Simulation summary

Calculations on Cu3AuO2 (space group R-3m) (temperature: 300) with derived from AMSET without the carriers' screening of phonons (r²SCAN's bands fitted to HSE06's, with spin-orbit coupling), and from the phonons' Boltzmann equation (r²SCAN+U) yield a figure of merit zT at 600 K and optimal hole doping, with κ<sub>l</sub> scaled from its 300 K value of 0.34.
Calculations on ordered CdTe<sub>0.75</sub>S<sub>0.25</sub> (space group Pmm2, No. 25) with derived from AMSET without the carriers' screening of phonons (r²SCAN's bands fitted to HSE06's, with spin-orbit coupling), and from the phonons' Boltzmann equation (r²SCAN+rVV10) yield a figure of merit zT at 600 K and optimal hole doping, with κ<sub>l</sub> scaled from its 300 K value of 0.25.
With derived from AMSET without the carriers' screening of phonons (r²SCAN's bands fitted to HSE06's, with spin-orbit coupling), and from the phonons' Boltzmann equation (r²SCAN), we obtain for LiZrPtIn (space group F-43m, No. 216) (temperature: 600, bands: hse06, carriers: holes, doping: 19) a figure of merit zT at 600 K and optimal hole doping, with κ<sub>l</sub> scaled from its 300 K value of 0.86.
Calculations on LuSbTe3 (space group R-3m) (temperature: 300) with derived from AMSET without the carriers' screening of phonons (r²SCAN's bands fitted to HSE06's, with spin-orbit coupling), and from the phonons' Boltzmann equation (r²SCAN+rVV10) yield a figure of merit zT at 600 K and optimal hole doping, with κ<sub>l</sub> scaled from its 300 K value of 0.46.